DFT results

Calculations on Ti2WP2 [P4/mbm] with PBEsol yield a calculated electronic band gap of 0.00 eV.

Calculations on KO [Cmce] (-1.5% uniaxial strain along [100]) with B1WC (remark: doubtful: the k-points may have missed a band edge, or a crossing of bands) yield a calculated electronic band gap of 4.05 eV.

Calculations on Zn2P2O7 [P21/c] with optB88-vdW yield a calculated electronic band gap of 4.26 eV.

With r²SCAN, we obtain for Zr4NO [Cmmm] a calculated electronic band gap of 0.00 eV.

Calculations on Ni2CuSe6 [C2/m] with r2SCAN+rVV10 yield a calculated electronic band gap of 0.00 eV.

With HSE06, we obtain for B-Ta2O5 (+1% biaxial strain in the (100) plane) a calculated electronic band gap of 4.68 eV. In the lab, unstrained Ta2O5 (phase not stated) shows a band gap of 3.9 eV.

With HSE06, we obtain for Cr2NiSn3 [Cmmm] a calculated electronic band gap of 0.00 eV.

Calculations on TiS [P-6m2] with HSE12 yield a calculated electronic band gap of 0.00 eV.

Calculations on CdScRhPt [F-43m] with OFR2 yield a calculated electronic band gap of 0.00 eV.

Calculations on Li2Ba2BiSb [Imma] (-2% biaxial strain in the (001) plane) with LDA yield a calculated electronic band gap of 0.27 eV.

With r²SCAN, we obtain for AlB2 [P6/mmm] (+2.4% shear strain between [11-20] and [1-100]) a calculated electronic band gap of 0.00 eV.

With HSE06, we obtain for Rb2CdGeSe4 [C2] a calculated electronic band gap of 1.80 eV.